Calculated properties

formula & method & d_min(adatom–Pd) at the lowest-energy adsorption site [Å] & perpendicular height over the clean surface's highest atom, in the most favorable site [Å] & Bader charge at the preferred adsorption site [e] & absolute Hirshfeld spin moment of the adatom at its most stable site [Bohr magnetons] & energy of the hcp hollow relative to the fcc hollow [eV] \\
\hline
a single B adatom on Pd(111) & DFT-PBEsol & 1.92 & 1.00 & 0.62 & 0.00 & -0.067 \\